Calculated properties

We ran r²SCAN on scandium hafnium palladium silicide (ScHfPd4Si2) (space group Amm2) (remark: metallic, and in good metals electrons carry most of the heat) and found that its B/G is 2.46, its speed of sound (longitudinal) is 5.32 km s⁻¹, its sound velocity v_T (shear mode) is 2.73 km s⁻¹, its Debye-averaged speed of sound is 3.06 km s⁻¹, its Debye temperature θ_D is 363 K and its theoretical minimum κ_L is 0.95 W m-1 K-1.

We ran r²SCAN on niobium nickel phosphide (NbNi2P2) (space group P-3m1) and found that its modulus of the nickel nuclear quadrupole coupling e²Qq/h is 6.34 MHz, its highest Ni NQR frequency is 3.17 MHz, its principal component of the electric field gradient at the phosphorus site is 1.35 ×10²¹ V/m² and its η_Q(P) is 0.00.

When rubidium magnesium chloride (Rb4Mg3Cl10) (space group I4/mmm) is calculated with r2SCAN+rVV10, the energy above the convex hull is 0.0 meV atom⁻¹, the E_coh per atom is 3.60 eV per atom and the theoretical density is 2.89 g/cm³.

We ran r²SCAN on Ti2Cu3 intermetallic (space group P4/nmm) and found that its bulk elastic modulus is 151 GPa.